DFT results

Ti2V3Cu [#166]
functional: HSE06
calculated band gap: 0.00 eV

kesterite Ag2ZnSnTe4
functional: B3LYP
calculated band gap: 1.00 eV

Cd3Hg2Zn3S8 [#156], at p = 3 GPa
functional: HSE06
calculated band gap: 1.67 eV

YAgSn2S4 [#10], -2% [001] uniaxial strain
functional: PBEsol
calculated band gap: 0.26 eV

Hf4Si2AsPTe4 [#121]
functional: HSE12s
calculated band gap: 0.00 eV

VPtAl [#216]
functional: r²SCAN
calculated band gap: 0.21 eV

SnPb6S3Te4 [#8]
functional: SCAN+rVV10
calculated band gap: 0.27 eV

BaCuP [#194]
functional: HSE06
calculated band gap: 0.00 eV

ZnTiF6 (zinc fluorotitanate) [#225]
functional: HSE06
calculated band gap: 6.86 eV

Ta2CrFe [#123]
functional: HSE06
calculated band gap: 0.00 eV

BeZnSn2N4 [#82]
functional: rSCAN
calculated band gap: 0.97 eV

Cs2KMoF6 [#225]
functional: HSE06
calculated band gap: 4.14 eV

Mg2LaHgP3 [P63/mmc]
functional: HSE06
calculated band gap: 0.46 eV

Ta2NbOs3Rh6 [#12]
functional: optPBE-vdW
calculated band gap: 0.00 eV

K2TaSBr5 [I4mm]
functional: HSE06
calculated band gap: 2.69 eV

ordered Ta0.75Nb0.25Ru [#44]
functional: SCAN
calculated band gap: 0.00 eV

TiSe3 (titanium triselenide) [#11]
functional: HISS
calculated band gap: 0.72 eV

InAsO4 (indium orthoarsenate) [#63]
functional: HSE06
calculated band gap: 3.52 eV

Sc3Ir2In3 [#189], keeping the Ti3Ir2In3 lattice
functional: vdW-DF-cx
calculated band gap: 0.00 eV

RbK2TlBr4 [#10], +3.6% biaxial (001) strain at constant perpendicular cell length
functional: LDA
calculated band gap: 3.48 eV

Ba4AsBr2Cl3 [Imm2]
functional: HSE06
calculated band gap: 2.33 eV

NiAu2CuSn2 [#71], at p = 16 GPa
functional: MVS
calculated band gap: 0.00 eV

In2Al3AsP4 [#160]
functional: r²SCAN
calculated band gap: 1.64 eV

Mg2CdO3 [#164]
functional: HSE06
calculated band gap: 3.64 eV

CsK2Rb2F5 [#12], -1% [001] uniaxial strain
functional: PBEsol
calculated band gap: 5.68 eV

CsCdSb [P63/mmc]
functional: TM
calculated band gap: 0.32 eV

InGa2PAs2 [#119]
functional: r²SCANh
calculated band gap: 1.38 eV

Ca2VO4 [#227]
functional: r²SCAN
remark: doubtful: the run may have ended in a false, metastable or unconverged electronic or spin state
calculated band gap: 0.00 eV

cubic GeTe [Fm-3m]
functional: AK13
calculated band gap: 0.32 eV
lab value: GeTe (amorphous): optical gap 0.7 eV (298 K, Tauc gap)

wurtzite mercury(II) sulfide
functional: HSE06+D3(BJ)
calculated band gap: 0.49 eV
lab value: HgS (P3121): band gap 2.0 eV (red form)

Cs2AgYCl6 [#225], keeping the Cs2AgSbCl6 lattice
functional: HSE06
calculated band gap: 5.39 eV

Cd2AlPN4 [Pmn21]
functional: HISS
calculated band gap: 3.13 eV